Computed values

At the AM05 level, hexagonal TaWCo6 intermetallic (P-6m2) shows a theoretical band gap of 0.00 eV.
At the DFT (LDA) level, PtAgCu2 (R3m) shows a theoretical band gap of 0.00 eV.
According to DFT (PBE), tetragonal Ge2HfZrO6 (I4mm) (P = 6 GPa) has a theoretical band gap of 1.45 eV.
At the DFT (LDA) level, RhAgCd2 (Fm-3m) shows a theoretical band gap of 0.00 eV.